DFT results

At the r2SCAN+rVV10 shifted to the HSE06 gap level, C10H16N2O3S4 (C2/c) shows a refractive index at long wavelengths of 1.86, an electronic permittivity of 3.46, a refractive index at 589 nm of 1.93, a birefringence at long wavelengths of 0.264, a birefringence at 589 nm of 0.321 and a Abbe number of 16. According to r2SCAN+rVV10, AuYBaTe₂S (Cmcm) has a nearest neighbours (Au–S) of 2.56 Å, a nearest neighbours (Au–Te) of 2.75 Å, a nearest neighbours (Y–S) of 2.86 Å and a nearest neighbours (Ba–S) of 3.20 Å.